First-principles data

Q: What does DFT-r2SCAN give for the (110) surface of SrMg11Ag (C2/m) (ending in SrMg4 over Mg and, on the other side, ending in Mg over Mg and Mg3Ag)?
A: The mean surface energy is 0.73 J/m² and the mean tensile surface stress averaged over directions is 0.4 N/m.

Q: What does DFT-r2SCAN give for the (001) surface of Ti5TaC5 (C2/m) (ending in Ti over TiC and, on the other side, ending in TiC over C)?
A: The mean surface energy is 2.66 J/m² and the mean tensile surface stress averaged over directions is 1.0 N/m.

Task: estimate the DFT-r2SCAN result for the (111) facet of cubic Laves phase Fe2Hf (terminated by a half-occupied layer of Hf, with Fe beneath and, on the other side, terminated by a half-occupied layer of Hf, with 3 Fe beneath).
Answer: mean surface energy 2.78 J/m² and mean tensile surface stress averaged over directions 2.1 N/m

Q: What does DFT-r2SCAN give for the (10-11) surface of Ti6AlSi (P-6m2) (ending in 2 Ti over 2 Ti and TiSi and, on the other side, ending in TiAl over TiSi)?
A: The mean surface energy is 2.25 J/m² and the mean tensile surface stress averaged over directions is 2.6 N/m.

Task: estimate the DFT-r2SCAN result for the (10-11) facet of CaCuP (P6_3/mmc) (Ca-terminated, with Cu beneath and, on the other side, Cu-terminated, with P beneath).
Answer: mean surface energy 1.27 J/m² and mean tensile surface stress averaged over directions 0.2 N/m

Q: What does DFT-r2SCAN give for the (10-11) surface of Mn4Co3 (R-3) (ending in Mn over Mn and Co and, on the other side, ending in Mn over Co, Mn, Co and Mn)?
A: The mean surface energy is 2.46 J/m² and the mean tensile surface stress averaged over directions is 0.5 N/m.

Task: estimate the DFT-r2SCAN result for the (01-120) surface of CdGa4As4Se (R3m) (ending in CdGa4As4Se over CdGa4As4Se).
Answer: mean surface energy 0.62 J/m² and mean tensile surface stress averaged over directions 0.4 N/m

Q: What does DFT-r2SCAN give for the (101) surface of GaAl2P3 (Cc) (ending in GaAl2P3 over GaAl2P3)?
A: The mean surface energy is 1.00 J/m², the empty surface states below conduction bottom is 0.45 eV and the mean tensile surface stress averaged over directions is 0.6 N/m.

Q: What does DFT-r2SCAN give for the (10-11) surface of TmPtP (P-6m2) (ending in Pt over Tm and, on the other side, ending in P over Tm)?
A: The mean surface energy is 1.25 J/m² and the mean tensile surface stress averaged over directions is 0.6 N/m.

Q: What does DFT-r2SCAN give for the (11-20) facet of Na2O4Os (P-62m) (Na3O2-terminated, with O beneath and, on the other side, terminated by 2 Na, with 2 O beneath)?
A: The mean surface energy is 0.51 J/m², the empty surface states below conduction bottom is 0.21 eV and the mean tensile surface stress averaged over directions is 0.1 N/m.

Q: What does DFT-r2SCAN give for the (001) facet of Fe3Pd2Pt (Cmmm) (terminated by 3 Fe, with Pd2Pt beneath and, on the other side, Pd2Pt-terminated, with 3 Fe beneath)?
A: The mean surface energy is 2.14 J/m² and the mean tensile surface stress averaged over directions is 1.4 N/m.

Task: estimate the r2SCAN+rVV10 result for the (20-1) facet of Ga2SeTe2 (Cc) (Ga-terminated, with Se beneath and, on the other side, Te-terminated, with Ga beneath).
Answer: mean surface energy 0.51 J/m² and mean tensile surface stress averaged over directions 0.2 N/m

Q: What does DFT-r2SCAN give for the (20-21) facet of Ga4LaPd6 (P-6m2) (PdGa-terminated, with Pd beneath and, on the other side, Ga-terminated, with Pd2Ga2 beneath)?
A: The mean surface energy is 1.22 J/m² and the mean tensile surface stress averaged over directions is 1.8 N/m.

Task: estimate the DFT-r2SCAN result for the (0001) facet of alpha-germanium(IV) nitride (terminated by 3 N, with 3 Ge beneath and, on the other side, terminated by 3 N, with Ge3N beneath).
Answer: mean surface energy 2.10 J/m², empty surface states below conduction bottom 0.57 eV and mean tensile surface stress averaged over directions -0.1 N/m

Task: estimate the DFT-r2SCAN result for the (11-20) facet of Ga3Ge2RhSc3 (P-62m) (Ga-terminated, with 2 Sc beneath and, on the other side, terminated by 2 Ga, with RhGe2 beneath).
Answer: mean surface energy 1.22 J/m² and mean tensile surface stress averaged over directions 1.0 N/m

Q: What does DFT-r2SCAN give for the (10-10) facet of BCl12Sc7 (R3) (Cl-terminated, with Cl, Cl, Sc (out of ScCl), Cl, Sc, Cl, ScCl and ScB beneath and, on the other side, Cl-terminated, with Cl, Cl (out of ScCl), Sc, Cl, Sc, Cl, ScCl and ScB beneath)?
A: The mean surface energy is 0.23 J/m² and the mean tensile surface stress averaged over directions is 0.0 N/m.